Within hybrid DFT (HSE06), K on the Ga site in GaAl7N8 in Cm (an ordered alloy) is found to have a d_min(K–N), q = +2 of 2.33 Å, an off-center distance of the K dopant, charge state +2 of 0.02 Å, a d_min(K–N), q = +1 of 2.31 Å, an off-center distance of the K dopant, charge state +1 of 0.10 Å, a d_min(K–N), q = 0 of 2.30 Å and an off-center distance of the K dopant, charge state 0 of 0.17 Å.